First-principles data

AlHf6Ge13O38(AsO4) (P-1); DFT (r2SCAN); volume per atom: 13.7 A^3/atom
CsTi6Ru8Os8Al8As2 (P4/mmm); DFT (r2SCAN); bulk elastic modulus: 121 GPa
magnesium gallium telluride MgGa2Te4 (R-3m); r2SCAN+rVV10; enthalpy of formation: -0.55 eV atom⁻¹
Na2Mg2OS2 (I4/mmm); hybrid DFT (HSE06); calculated E_gap: 4.45 eV